At the HSE level, a Cr substitutional on La in hexagonal La₂O₃ (space group No. 164) (charge +1, spin 1, about C3v symmetry, nucleus: La with 7 O at 2.36 to 2.67 Å, 3.98 Å from the atom with the most spin, mean of 6 alike) (remark: hardly checked against measurements for such a metal; the isotropic part lacks core polarization) shows a principal ¹³⁹La hyperfine coupling of smallest magnitude of -0.46 MHz, a principal ¹³⁹La hyperfine coupling of second-largest magnitude of -0.61 MHz and an eigenvalue of the ¹³⁹La hyperfine interaction tensor with the largest absolute value of -1.53 MHz.